Calculated properties

Q: What does r2SCAN give for orthorhombic IrYGe2 (space group Cmcm)?
A: The maximum distance from Y to its first-shell neighbors is 3.637 Å.

Q: What does r2SCAN give for monoclinic Fe2HfYCGe2 (space group Cm) (at 2.5 gigapascals)?
A: The maximum distance from Y to its first-shell neighbors is 2.562 Å and the relative volume variation is -1.563 %.

Q: What does r2SCAN give for monoclinic In2Y4O (space group P21/m) (+1% (001) biaxial strain)?
A: The maximum distance from Y to its first-shell neighbors is 2.218 Å and the strain perpendicular to the (001) plane is -0.825 %.

Task: estimate the PBEsol result for orthorhombic CoIr2Y2 (space group Immm) (at 10 gigapascals).
Answer: maximum distance from Y to its first-shell neighbors 3.450 Å and relative volume variation -5.941 %

Q: What does r2SCAN give for monoclinic Hf2Y4As5P (space group Cm) (uniaxial strain ∥ [010]: -1.2%)?
A: The maximum distance from Y to its first-shell neighbors is 2.893 Å and the mean transverse normal strain is 0.310 %.

Task: estimate the r2SCAN result for YAlGeO5 (space group Pbam) (+3% biaxial strain in the (010) plane).
Answer: maximum distance from Y to its first-shell neighbors 2.618 Å and strain perpendicular to the (010) plane -1.991 %

Q: What does PBEsol give for orthorhombic ZnCo3Y4 (space group Pmm2) (+0.5% (010) biaxial strain)?
A: The maximum distance from Y to its first-shell neighbors is 3.170 Å and the strain perpendicular to the (010) plane is -0.587 %.

Task: estimate the r2SCAN result for monoclinic YLa7O12 (space group Pm) (at 3 gigapascals).
Answer: maximum distance from Y to its first-shell neighbors 2.637 Å and relative volume variation -2.486 %

Task: estimate the r2SCAN result for monoclinic ScYN2 (space group C2) (-2% (010) biaxial strain).
Answer: maximum distance from Y to its first-shell neighbors 2.415 Å and strain perpendicular to the (010) plane 1.050 %

Q: What does PBEsol give for orthorhombic GaZnY (space group Imm2)?
A: The maximum distance from Y to its first-shell neighbors is 3.567 Å.

Q: What does r2SCAN give for Y3CuSe6 (space group P-1) (+1% uniaxial strain along [001])?
A: The maximum distance from Y to its first-shell neighbors is 3.032 Å and the mean transverse normal strain is -0.318 %.

Q: What does HSE06+D3 give for monoclinic LuYCl2Br4 (space group C2) (-0.75% (001) biaxial strain)?
A: The maximum distance from Y to its first-shell neighbors is 2.791 Å and the strain perpendicular to the (001) plane is 0.255 %.

Q: What does r2SCAN give for Y2S3 (space group Fddd) (-1% biaxial strain in the (001) plane)?
A: The maximum distance from Y to its first-shell neighbors is 2.760 Å and the strain perpendicular to the (001) plane is 0.577 %.

Task: estimate the r2SCAN result for monoclinic Sc2YLa3O6 (space group C2/m) (uniaxial strain ∥ [001]: +0.5%).
Answer: maximum distance from Y to its first-shell neighbors 2.145 Å and mean transverse normal strain -0.181 %

Q: What does r2SCAN give for orthorhombic In5AgY6 (space group Cmmm) (uniaxial strain ∥ [001]: +1.6%)?
A: The maximum distance from Y to its first-shell neighbors is 3.833 Å.

Task: estimate the HSE06 result for monoclinic Y2C3N6 (space group C2/m) (uniaxial strain ∥ [010]: -1%).
Answer: maximum distance from Y to its first-shell neighbors 2.520 Å and mean transverse normal strain 0.224 %